Compound & Case & Functional & Remark & Result \\
\hline
the reaction cyclo[CH(SiCl)CHCHCHCH]* → cyclo[CH(Si)CHCHCHCH]* + Cl* on Si-terminated HfSi(210) (axes b < c < a) & - & optB88-vdW//rev-vdW-DF2 & the same calculation in rev-vdW-DF2 missed its lab check & reaction barrier measured from the adsorbed reactant 0.18 eV \\
CH$_{3}$CH$_{2}$I* → C$_{2}$H$_{5}$* + I* on Ru(0001) at an hfac precoverage of 1.3 nm⁻² & 1.59 nm² cell, hfac: hexafluoroacetylacetonate & rev-vdW-DF2 & this method missed its lab check on clean surfaces' barriers; further bonds break past the saddle & reaction barrier measured from the adsorbed reactant 0.24 eV; E$_{a}$ of the reverse step, with the products adsorbed apart as the reference 1.76 eV \\